Calculated properties

| Crystal | System | Theory | Remark | Core-level Cl 2p3/2 binding energy (from the vacuum level of the adsorbate-free surface, calibrated to one measured line) [eV] |
|---|---|---|---|---|
| amorphous Si3N4 with 4.3 NH2 and 4.3 NH per nm² | Cl atom (bonded to Si; accepting an H bond from N; Cl-Si 2.08 Å; one of 2 alike) of intact adsorbed SiHCl3, coverage 0.86 per nm² | HSE06 ΔSCF on r2SCAN+rVV10 geometries | its lab check passed, but had no case like this; one small patch, and a learned potential made the glass; the surface is metastable, as it has a lower form | 203.96 |